Calculated properties

## Pd2AuTl (space group P4/mmm)
r2SCAN results
theoretical band-gap energy: 0.0 eV

## Ca3Mn2Si3O12 (space group C2/c)
HSE06 results
maximum magnetic moment on an individual atom: 3.37 μB
μ0M: 0.11 T
energy of the lowest non-ferromagnetic order relative to the ferromagnetic state: -1 meV per magnetic atom

## B2Se3 (space group Cc)
HSE06 results
theoretical minimum vertical gap between the valence and conduction bands: 2.31 eV
theoretical energy gap including spin-orbit interaction: 1.93 eV

## Nb4Al2C3 (space group P63/mmc)
r2SCAN results
magnetization M: 0.0 μB per atom

## ErCl2 (space group F-43m)
r2SCAN+D4 results
enthalpy of formation: -2.3 eV/atom

## Ag2GaAl2C (space group P-3m1)
r2SCAN results
mass density: 6.64 g/cm^3
ΔE vs. competing phases: 109 meV per atom
cohesive energy: 3.90 eV/atom
density of states at the Fermi energy: 0.21 per eV per atom

## CuScS2 (space group C2/m)
r2SCAN results
mass density: 3.95 g/cm^3
ΔE vs. competing phases: -30 meV per atom
cohesive energy: 4.94 eV/atom

## Rb2Zn2ThSeS4 (space group Cmcm)
r2SCAN results
magnetization M: 0.0 μB per atom

## Rb2ZnSiH6 (space group R-3m)
r2SCAN results
ΔE vs. competing phases: 21 meV per atom

## Hf10CuC8S4 (space group P2/m)
r2SCAN results
average volume per atom: 14 Å³ per atom

## Zr3Ta6C8(11-22) surface (space group P-31m)
RPBE results
E_ads(C) from RPBE: 0.64 eV

## Be12GeSi8B3C9N3 (space group P6_3cm)
HSE06 with spin-orbit coupling results
difference between the direct and fundamental band gaps (HSE06+SOC): 0.45 eV
spin–orbit lowering of the HSE06 gap Eg: 0.02 eV

## La2MgSiO6 (space group R-3)
r2SCAN+U, scaled to measurement results
Mn²⁺ emission energy (r2SCAN+U): 1.62 eV

## smithsonite (ZnCO3)
HSE06 results
HSE06 minimum same-k energy spacing from the lowest conduction band to the next near the conduction band minimum (up to 5 eV): 0.13 eV

## HfPd5Bi2 (space group I4/mmm)
r2SCAN results
bulk modulus K: 50 GPa

## LaCuBi2 (space group P4/nmm)
r2SCAN+rVV10 results
bulk modulus K: 65 GPa